First-principles data

According to HSE, the (10-10) surface of TaCrN [P31m] (13.1 Å film) has a N(E) within ~0.2 eV of EF of 0.254 states/eV per atom, a degree of spin polarisation around EF of 10.22 % and a highest spin moment of any atom of 2.780 μ_B.
At the MACE-MPA-0 (machine-learned potential) level, the (101) surface of Ta4NiP [P4/mcc] (7.6 Å film) shows a surface formation energy of 2.3 J m⁻².
According to OFR2, molybdenum incorporated on the titanium sublattice (MoTi) (site 3 of 3) in Ti5Ir3 [P4/mmm] (1 in 20) has a N(E) within ~0.4 eV of EF of 0.798 states/eV per atom.
According to HSE, manganese incorporated on the magnesium sublattice (MnMg) (site 1 of 3) in Ca6Mg5Al [C2/m] (1 in 10) (remark: doubtful: it includes the strain energy of another functional's geometry) has an energy of substitution of 0.7 eV.